{"compound": "Ag₃Li", "space_group": "#194", "system": "Cu_Li center, doped with 16.7% copper", "method": "TPSS", "remark": "doubtful", "DOS near E_F (about ±0.4 eV) [states/eV per atom]": 0.251}